Calculated properties

According to LAK on r²SCAN geometries, an O atom (bonded to 3 In and 1 Zn; 2.97 Å from the defect) at an O vacancy holding one H (charge -1; as H on metal; the missing O was bonded to 3 In; nearest metals In at 1.8 Å, In at 2.3 Å, In at 2.5 Å, Zn at 2.9 Å and Ga at 3.0 Å) in amorphous In-Ga-Zn oxide (In:Ga:Zn = 2:3:1) (remark: such values missed their lab check; a learned potential made the glass; metals trap two of the electrons, and in HSE06 such forms are almost never as stable as charge +1) has a ¹⁷O quadrupolar coupling constant C_Q of -2.89 MHz.
According to r²SCAN ΔSCF on r²SCAN+rVV10 geometries, an N atom (bonded to 2 C and Zr, and to Ir of the surface; one of 3 alike) of intact adsorbed ZrCp(NMe2)3 on clean Ir(111) surface (areal coverage of 0.98 per square nanometer) (remark: not checked against measurements; at best metastable, as a reacted form is lower) has a core-level N 1s binding-energy shift (relative to N bonded to 2 C and Zr in gaseous ZrCp(NMe2)3, a mean over 3 such atoms, after adding the adsorbate-free surface's work function) of 1.58 eV, an initial-state part of the N 1s shift (relative to N bonded to 2 C and Zr in gaseous ZrCp(NMe2)3, a mean over 3 such atoms, after adding the adsorbate-free surface's work function) of 3.89 eV and a final-state (screening) part of the N 1s shift (relative to N bonded to 2 C and Zr in gaseous ZrCp(NMe2)3, a mean over 3 such atoms, after adding the adsorbate-free surface's work function) of -2.31 eV.